With SevenNet-0 (machine-learned potential), we obtain for NbIr2Cu3Al2 in P3m1 a lowest optical phonon at the zone centre (negative if imaginary) of 50.91 cm⁻¹. With EAM (force field), we obtain for AgNi<sub>2</sub>Pt<sub>4</sub> in Imm2 a lowest optical phonon at the zone centre (negative if imaginary) of 41.81 cm⁻¹. Calculations on chlorine in Cmce (at 1.5 gigapascals) with HSE06+D3 yield a lowest optical phonon at the zone centre (negative if imaginary) of 46.23 cm⁻¹. With MACE-MPA-0 (machine-learned potential), we obtain for ordered Mo<sub>0.5</sub>W<sub>2.5</sub>Ta in Pm a lowest optical phonon at the zone centre (negative if imaginary) of 134.7 cm⁻¹. Calculations on AlBN2 in P3m1 with DFT-PBEsol yield a lowest optical phonon at the zone centre (negative if imaginary) of 301.7 cm⁻¹, a mean electronic relative permittivity of 4.936, a long-wavelength refractive index (mean over directions) of 2.222 and a birefringence (extraordinary less ordinary index) of 0.003. With PET-OMat-S (machine-learned potential), we obtain for Cd3ZnS3Se in R3m a lowest optical phonon at the zone centre (negative if imaginary) of -61.46 cm⁻¹. Calculations on C<sub>10</sub>H<sub>12</sub>As<sub>2</sub> in P-1 with PET-OMat-S+D3(BJ) (machine-learned potential) yield a lowest optical phonon at the zone centre (negative if imaginary) of 40.73 cm⁻¹. Calculations on Al<sub>2</sub>CoNi in P4/mmm with GAM yield a lowest optical phonon at the zone centre (negative if imaginary) of 199.0 cm⁻¹.